r2SCAN-D4/SMD//B3LYP-D4 predicts that the aqueous cleavage of the Si-Si bond of SiH2(OH)-Si(SiH3)(GeH3)2 (a cluster model of SiGe) by HF (3 further explicit waters, etchant at 1 mol/L, associative path) (remark: this method missed its lab check) has a Gibbs free energy of association of the separated reactants into the reactant complex at 25 °C of 17.7 kJ mol⁻¹, a ΔG‡(TS1) relative to separated reactants (Si–F formation + 2 H transfers, 25 °C) of 49.9 kJ mol⁻¹, a Gibbs free energy of the first intermediate (adduct) relative to the separated reactants at 25 °C of 42.4 kJ mol⁻¹, a free energy of the second transition state (Si–Si bond breaking) with respect to the isolated reactants at 25 °C of 63.0 kJ mol⁻¹, a ΔG(IM2) relative to isolated reactants (bond cleaved, new group on central atom, T = 25 °C) of 42.4 kJ mol⁻¹ and a G_rel of the product complex (25 °C, reference: infinitely separated reactants) of -76.0 kJ mol⁻¹.
rev-vdW-DF2 gives an ordered monolayer of the alkene C8H8 (Si-H* + R-CH=CH2 → Si-CH2CH2R*, R = phenyl) on Si(111), with one H on each top Si atom (5.21 molecules per nm², 2 per cell) (remark: this kind of calculation missed its lab check) a monolayer thickness d between the uppermost atoms of the uncoated substrate and of the molecules, neglecting H of 7.0 angstrom.
PBEsol gives the band of the symmetric N-H stretch of weakly hydrogen-bonded NH2 bonded to Si (one mode per cell) at the reacting site after the step N-MoCl4* + NH3 → N-MoCl3(NH2)* + HCl (earlier: MoCl5 binds at N-H and loses Cl as HCl; one surface proton had also moved) on β-Si3N4(0001) with NH2 and NH coverages of 6.0 and 6.0 nm⁻² (1.5 nm² cell) (remark: the product may have lower forms) a bond length averaged over the stretching bonds of 1.025 angstrom.
harmonic transition-state theory on RPBE//rev-vdW-DF2 gives the elementary step SiH2F* → SiHF* + H* at the Si/Ti-terminated (0001) surface of Ti5Si3 (remark: the program warned about an electronic state; its magnetic state may differ from rev-vdW-DF2's) a log10(k_rev/s⁻¹) at 300 °C, per site at unit coverages of 2.3.
LAK on r2SCAN geometries gives an O atom (bonded to 2 Ga and 2 Zn at 1.86 to 2.29 Å) in amorphous InGaZnO4 of low density (5.53 g/cm³) (defect-free, quenched sample 3) (remark: such values missed their lab check; a learned potential made the glass) an electric quadrupole coupling constant C_Q of the O-17 nucleus of -2.10 MHz.
ωB97X-D3(BJ) predicts that gaseous InH2(NiPr2)⁻ (doublet, anion of: (diisopropylamido)dihydridoindium) has a Hirshfeld charge of the indium atom of -0.01 e, a Hirshfeld charge on each terminal H atom bonded to the central In of -0.22 e, a Hirshfeld charge on the diisopropylamido ligand of -0.56 e, a Hirshfeld atomic spin population of indium of 0.71, a Hirshfeld ρs per terminal H at the central In of 0.07 and a Hirshfeld spin population on the diisopropylamido ligand of 0.16.
HSE06 predicts that N on Se's site in free-standing monolayer WSSe (Janus 2H) has a most stable charge state for EF at midgap of -1 e, a highest accessible stable charge state q of 0.00 e and a lowest stable charge state of -1 e.
LC-ωPBE-D3(BJ)/SMD//B3LYP-D4 predicts that the reaction Si(SiH3)F2-SiH3 + H2F3⁻ (Si-Si cleavage, aqueous, Si cluster model) (3 further explicit waters, etchant at 1 mol/L, associative path) (remark: this method missed its lab check; no saddle was found, so a constrained structure stands in for it) has an activation free energy ΔG‡ from the isolated reactants to TS1 at 25 °C (H transfer with formation of the Si-F bond) of 33.5 kJ mol⁻¹ and a free energy of the second transition state (Si–Si bond breaking) with respect to the isolated reactants at 25 °C of 86.4 kJ mol⁻¹.
r2SCAN with spin–orbit coupling predicts that Ca3TlN (Pm-3m) (r2SCAN structure) has an areal ballistic conductance for transport normal to the (001) plane of 0.301 ×10¹⁵ S/m², an areal ballistic conductance for transport normal to the (110) plane of 0.342 ×10¹⁵ S/m² and an areal ballistic conductance for transport normal to the (111) plane of 0.365 ×10¹⁵ S/m².
r2SCAN+rVV10 gives a single Mo adatom on two layers of pseudomorphic Cu on Rh(111) (remark: this method missed its lab check on metal adatoms; the adatom is metastable, as it's lower once it enters or rearranges the surface; the program warned about an electronic state; functionals disagree on its spin; the slab's magnetism may be an artefact; the added element's arrangement is assumed) an adatom binding energy relative to the free atom (negative = bound) of -2.464 eV.
HISS predicts that an O vacancy with added NH near the interface of amorphous Al2O3 on bixbyite In2O3(001) (0.0 Å into the bixbyite In2O3 from interface 1) (remark: one site in one model; not checked against measurements) has a NH binding energy (positive = bound) vs. the free radical, charge state +2 before and after of 2.26 eV, a NH binding energy (positive = bound) vs. the free radical, charge state +1 before and after of 4.22 eV, a NH binding energy (positive = bound) vs. the free radical, charge state 0 before and after of 5.48 eV, a binding energy (positive if bound) relative to a free NH radical (Fermi level at the VBM of bixbyite In2O3) of 2.26 eV, a binding energy (positive if bound) relative to a free NH radical (Fermi level at mid-gap of bixbyite In2O3) of 3.19 eV and a binding energy (positive if bound) relative to a free NH radical (Fermi level at the CBM of bixbyite In2O3) of 5.48 eV.
rev-vdW-DF2 predicts that SiF4 (solid) (molecular crystal, space group I-43m, 1 formula unit per primitive cell, hypothetical packing copied from the Ge analogue) has a mass per unit volume of 2.158 g/cc, a lattice constant of 5.431 Å and a Γ-point frequency of the lowest optical branch of 104 cm^-1.
PBEsol predicts that the band of the O-H stretch of OH bonded to two Al (one mode per cell) at the reacting site before the step O-H* + O-MoF5* → (O)2MoF4* + HF (earlier: MoF6 binds at O-H and loses F as HF) on hydroxylated α-Al2O3(0001) surface with 15.3 bridging OH groups per nm² (1.4 nm² cell) (remark: not checked against measurements) has an absolute IR intensity A per cell (E-field perpendicular to the surface) of 13 km/mol.
r²SCAN predicts that S substituting for Si at the coincidence interface of C54 TiSi2(001) with bcc Ta(110) (substituting on the most open Si site, one solute atom per 1.18 nm², matched at 6:15 surface cells, rotated by 10.7°, Ta strained by 1.6% and 0.2%, with a the shortest axis and c the longest) (remark: not checked against measurements; an idealized interface, with no sites tried inside the Ta) has a segregation energy from substitutional solution in the TiSi2 bulk (negative when the solute is bound) of -0.85 eV.
one-shot HSE06 on r2SCAN+rVV10 orbitals and geometries predicts that a freestanding (210) film of orthorhombic TiO2 (brookite, space group Pbca) with a thickness of 3 cation layers (indexed on a 9.2 × 5.4 × 5.1 Å cell, bare) (remark: not checked against measurements; these methods wrongly put other TiO2 phases below rutile) has an excess energy over the rutile-type (P42/mnm) bulk crystal of 233.7 meV per cation and an energy of the parent bulk crystal relative to bulk rutile (P42/mnm) of -42.7 meV per cation.
scalar-relativistic r2SCAN gives a single gas-phase pair of neutral P and Cu atoms (lowest electronic state found, relative to the separate atoms) (remark: not checked against measurements) an interatomic potential at 1.1 Å of 34.62 eV, an interatomic potential at 1.2 Å of 21.29 eV, an interatomic potential at 1.3 Å of 12.64 eV, an interatomic potential at 1.4 Å of 6.912 eV, an interatomic potential at 1.5 Å of 3.118 eV and an interatomic potential at 1.6 Å of 0.653 eV.